Computed values

According to r²SCAN, MgZnO₂ (space group 26, Pmc2₁) with an Al concentration of 6.6×10²⁰ cm⁻³ on Zn sites (3.12% of them) (ordered alloy, periodic array of neutral dopants, at the undoped r2SCAN lattice, site symmetry m) (remark: not checked against measurements) has a mean nearest-neighbor distance of Al of 1.794 Å, a shortest nearest-neighbor distance of Al of 1.790 Å, a longest nearest-neighbor distance of Al of 1.797 Å, a displacement of Al from the lattice site of 0.00 Å and a mean nearest-neighbor distance of the replaced atom in the undoped host of 1.982 Å.
At the r2SCAN+rVV10//rev-vdW-DF2 level, MoO₂Br₂ on the Si-terminated (110) surface of Mo₃Si precovered with 7.4 Br/nm² (1.35 nm² of surface per periodic cell) (remark: the same calculation in rev-vdW-DF2 missed its lab check on clean surfaces) shows an adsorption energy (negative if bound) of -0.44 eV.
At the binary-encounter-Bethe (BEB) theory on G0W0 levels//ωB97X-D3(BJ) level, gaseous SnHF2 (name: difluorohydridotin) (remark: not checked against measurements) shows a total electron-impact ionization cross section at 12 eV of 0.124 Å², a total electron-impact ionization cross section at 15 eV of 0.450 Å², a total electron-impact ionization cross section at 20 eV of 1.75 Å², a total electron-impact ionization cross section at 30 eV of 3.73 Å², a total electron-impact ionization cross section at 50 eV of 5.54 Å² and a total electron-impact ionization cross section at 70 eV of 6.13 Å².
According to PBEsol on r2SCAN+rVV10 geometries, an isolated slab with 6 metal-atom layers built from bulk P42/nmc ZrO₂ in the (001) orientation (orientation given for a 3.6 × 3.6 × 5.2 Å bulk cell, 1 × 2 nitrogen atoms replacing 1 × 3 oxygen atoms per 26 Å² cell on each face) (remark: not checked against measurements; the bare film is only metastable; it may have no barrier to the lower form; only metastable) has an energy change from the bare film (per 3 O replaced by 2 N, taking up NH3 and giving off H2O, negative if favorable) of 5.563 eV.
At the r2SCAN+rVV10 level, wurtzite AlN with Hf on 6.25% of the cation sites and compensating vacancies on 2.08% of the cation sites ((0001) film at -2% biaxial strain, one quasi-random Al44Hf3N48 cell, lowest unconstrained path found for polarization reversal in 48 formula units) shows a volume per cation site (at the transition state) of 21.17 Å³, a c/a ratio (at the transition state) of 1.680 and a computed band gap (at the transition state) of 2.98 eV.
At the HSE06 ΔSCF on r2SCAN geometries level, a Zn atom (with a share of the trapped electrons; neighbours O at 2.06, 2.09 and 2.10 Å; nearest metal Ga at 2.41 Å; 1.31 Å from the defect) at an O vacancy (charge 0; the missing O was bonded to 2 Ga and 1 Zn; nearest metals Zn at 1.3 Å, Ga at 1.6 Å, Ga at 2.8 Å, Ga at 3.2 Å and Ga at 3.5 Å) in amorphous ternary oxide containing gallium and zinc in a mole ratio of 2 to 1 (remark: not checked against measurements; a learned potential made the glass; includes a lasting rearrangement of the glass) shows a core-level Zn 2p binding-energy shift (relative to its element's mean in the defect-free film) of 0.59 eV.
According to DD-PBE0 on HSE06 geometries, Ga on Si's site next to interstitial F in 4H-SiC in P63mc (4H polytype, charge -1, spin 1/2, on the hexagonal site of Si, about C1 symmetry, nucleus: Si with 1 F at 1.79 Å and 4 C at 1.89 to 1.94 Å, 1.89 Å from the atom with the most spin) (remark: this charge is never the stable one) has a net spin on the atom (in its Voronoi cell) of -0.006 electrons.
At the RPBE//rev-vdW-DF2 level, the reaction CH2CH* → CH2C* + H* on Al-terminated D023-ZrAl3(110) (remark: not checked against measurements) shows a reaction energy (each species adsorbed separately) of 0.33 eV.